{"compound": "ordered Ga0.5Al0.5P0.5As0.5", "space_group": "P3m1", "system": "(11-20) face, 3.9 Å film", "method": "HSE06@PBE", "calculated smallest direct gap [eV]": 2.797}